| compound | space group | system | method | remark | density of states at the Fermi level [states/(eV atom)] |
|---|---|---|---|---|---|
| Ta2N | P-3m1 | randomly placed N vacancies, 6.1 per 100 lattice sites, or 18% of the N sites | DFT-PBEsol | a cell changed shape, which a film might not allow | 0.48 |